iridium monosilicide (space group Pnma), Sb_i center by RPBE on r2SCAN geometries (remark: not checked against measurements; it pushes an atom of Si off its site) → heat of solution of Sb from bulk antimony 2.84 eV
the reaction Ni(acac)2* → Ni(CH3C(O)CHC(CH2)O)(acac)* + H* on Ni/Si-terminated NiSi(010) (axes b < a < c), acac: acetylacetonate by rev-vdW-DF2 (remark: this method missed its lab check; the barrier may be far too high, as the path may not begin at the reactant's lowest pose) → intrinsic activation energy of the surface step, from the adsorbed reactant 1.06 eV, apparent activation barrier, referenced to the gas-phase reactant -2.70 eV
amorphous-phase CaMgSi2O6, reaction Ca-O + H2 → Ca-H + H-O of one molecule with one Ca-O bond, at one 2.45 Å bond picked for a low product, with the attacked Ca bonded to 5 O, and the leaving O to 1 Si, 1 Mg and 1 Ca at angles of 98° and 137° to the bond, with the molecule beside it, before it reacts by r2SCAN+rVV10 (remark: a learned potential made the glass; other bonds change too) → Bader atomic charge Q of the attacked calcium centre 1.65 e, net atomic charge of the leaving O from Bader analysis -1.62 e, atoms-in-molecules (AIM) net charge of the molecule's attacking hydrogen -0.06 e, Bader charge q(H) of the transferred atom 0.04 e
β-Ga2O3 (space group C2/m), Cd on Ga's site, octahedral Ga site, charge -1, no free-carrier scattering, 1e20 defects/cm³ by r2SCAN + T-matrix and Boltzmann transport (remark: this method missed its lab check on dopants that give free carriers; the longest shear waves are probably too slow) → average phonon-defect scattering rate at 1 THz due to the mass difference only 0.032 ns⁻¹
metathesis reaction SnCl2 + SiH2I2 → SnClI + SiH2ClI in the gas phase by ωB97X-D3(BJ) → ΔSr(T = 298 K, P = 1 bar) 11.2 J/(mol K), zero-point energy correction to the reaction enthalpy 1.1 kJ mol⁻¹
H interstitial near where Si3N4 meets the (1-100) face of GaN, 1.3 Å into the amorphous Si3N4 from interface 2, bonded to 1 N at charge +1, bonded to 1 Si at charge -1 by TASK (remark: one site in one model; the H stays a proton, with its electrons on the stack's own atoms; its depth differs with its charge; the same calculation in HSE06 missed its lab check) → effective Hubbard correlation energy U of the defect at charge 0 -3.06 eV
amorphous phase of In-Ga-Zn-O with 4:1:1 cation stoichiometry, In atom (bonded to 6 O; 2.83 Å from the defect) at interstitial H (charge -1; as a hydroxyl; nearest metals Zn at 2.4 Å, In at 2.5 Å, Zn at 2.7 Å, In at 2.8 Å and In at 3.0 Å) by HSE06 on r2SCAN geometries (remark: such values missed their lab check, which had only other elements; a learned potential made the glass; it may ionize in a larger cell; metals trap two of the electrons, and in HSE06 such forms are almost never as stable as charge +1) → indium-115 quadrupolar coupling C_Q 204 MHz
H-terminated Si(110) (initially one H per surface Si) with 7.2 H atoms per nm² replaced by F, recoil ejection of SiF from the surface, kick along the outward normal to the group SiF as a whole, which has 3 Si-Si bonds to the surface and whose Si lies 1.33 Å below the highest atom, 1.25 nm² cell at 0 K, one trajectory after a recoil of 8.874 eV by r2SCAN molecular dynamics → vertical displacement of SiF at 115.29 fs 3.51 angstrom, vertical displacement of SiF at 155.79 fs 4.00 angstrom
amorphous In-Ga-Zn oxide (In:Ga:Zn = 1:1:2), O atom (bonded to 2 Ga and 1 Zn; 2.85 Å from the defect) (the lower in shift of 2 such) at interstitial H (charge -1; as a hydroxyl; nearest metals Zn at 2.5 Å, Ga at 2.5 Å, Zn at 2.6 Å, Ga at 2.7 Å and Zn at 2.8 Å) by r²SCAN (remark: not checked against measurements; a learned potential made the glass; metals trap two of the electrons, and in HSE06 such forms are almost never as stable as charge +1; includes a lasting rearrangement of the glass; without the cell's charged background, about 0.2 eV higher per unit of positive charge; with the core hole its sign may differ) → initial-state O 1s binding energy relative to the average for oxygen in the defect-free film -0.18 eV, O 1s BE shift (initial state only, same atom, defective minus pristine) -0.44 eV
Si0.5Ge0.5(100) with OH and H coadsorbed at the Si and Ge sites, respectively, of every dimer, on alternate sides of the row, F atom (bonded to Ge of the surface; accepting an H bond from O) of reacted XeF2 (split into Xe (with no bond to the surface), F (on Ge) and F (on Si)), coverage 0.82 per nm² by PBEsol ΔSCF on r2SCAN+rVV10 geometries (remark: not checked against measurements; one random arrangement of the alloy; other products may be lower) → chemical shift ΔEb of the fluorine 1s binding energy relative to fluorine bonded to xenon in XeF2 vapour -2.53 eV
clean TiN(100) surface, ordered monolayer of the carboxylic acid C13H23F3O2 (R-COOH → RCOO* + ½ H2, R = 12,12,12-trifluorododecyl), 4.48 molecules per nm², 2 per cell by BEEF-vdW on rev-vdW-DF2 geometries (remark: not checked against measurements) → monolayer formation energy per molecule from the uncoated substrate and the vapor (negative values favorable) -2.88 eV, work function of the bare surface 3.14 eV
a-SiO_x with x = 1.5 (simulation cell: Si44O66), reaction Si-Si + H2 → Si-H + H-Si of one molecule with one Si-Si bond, at one 2.36 Å bond picked for a low transition state and for a low product, with the attacked Si bonded to 2 O and 2 Si, and the leaving Si to 2 O and 2 Si at angles of 100°, 101° and 108° to the bond by rev-vdW-DF2 on r2SCAN+rVV10 geometries (remark: not checked against measurements; the glass is a bond-switching model) → energy of the pre-reaction complex relative to the gas-phase molecule and the bare glass 0.39 eV